Computed values

Within TPSS, orthorhombic LuAlGeO5 in Amm2 (at 6 GPa) is found to have a theoretical minimum direct energy gap of 3.195 eV. rhombohedral AlBN2 in R3m (+1% biaxial strain in the (0001) plane, other dimensions held) was studied in PBE0@PBE, where its theoretical minimum direct energy gap equals 6.026 eV. trigonal ScGaN2 in P3m1 was studied in PBEsol, where its theoretical minimum direct energy gap equals 2.274 eV. PbSc2B2O7 in R32 (+2% uniaxial strain along [0001], other dimensions held) was studied in PBE, where its theoretical minimum direct energy gap equals 4.189 eV. Within r²SCAN0+D4, rhombohedral HgZnSeTe in R3m (-1.2% biaxial strain in the (0001) plane) is found to have a theoretical minimum direct energy gap of 1.336 eV. Within LDA, trigonal Ge2Sc2Te5 in P-3m1 is found to have a theoretical minimum direct energy gap of 0.791 eV. Within LDA, rhombohedral In3AlPAs3 in R3m (+1.5% biaxial strain in the (0001) plane, other dimensions held) is found to have a theoretical minimum direct energy gap of 0.160 eV. GaP in R-3m (+2% biaxial strain in the (11-20) plane) was studied in PBE, where its theoretical minimum direct energy gap equals 0.995 eV. Measurements on unstrained GaP (phase not stated) find a smallest direct gap of 2.76 eV (first direct optical transition). hydrophilite (calcium chloride) was studied in vdW-DF-C09, where its theoretical minimum direct energy gap equals 5.327 eV. Experiment gives CaCl2 (Pnnm) a band gap of 10.5 eV (single crystal, XPS and quantum yield). Within PBE, HfZrGe2O8 in Cm (on the lattice of HfZrTi2O8) is found to have a theoretical minimum direct energy gap of 2.868 eV. Within r2SCAN, orthorhombic Mn4Se3Te in Pmm2 (-2.4% uniaxial strain along [100]) is found to have a theoretical minimum direct energy gap of 0.554 eV. Within r2SCAN, orthorhombic Li2Sn2O5 in Ccc2 is found to have a theoretical minimum direct energy gap of 2.474 eV. tetragonal ZrHfO4 in P-4m2 (at 3 GPa) was studied in LDA, where its theoretical minimum direct energy gap equals 4.242 eV. Within HSE06, monoclinic Sc4In3YN8 in Pm (-0.8% biaxial strain in the (001) plane) is found to have a theoretical minimum direct energy gap of 2.040 eV. Within PBE+D3(BJ), trigonal W2Mo2S7Se in P3m1 is found to have a theoretical minimum direct energy gap of 1.071 eV. rhombohedral Li2HCl in R-3m was studied in PBE0@PBE, where its theoretical minimum direct energy gap equals 5.797 eV.